Task: estimate the r2SCAN result for Ga2AlB3 in P21/m.
Answer: formation energy 0.0 eV per atom

Task: estimate the r²SCAN+rVV10 result for Mg5CrAs4 in I212121.
Answer: calculated density 3.42 g/cm^3, E_compound − E_competing phases 95 meV atom⁻¹, cohesive energy Ec 3.12 eV per atom and electronic DOS g(EF) 0.22 per eV per atom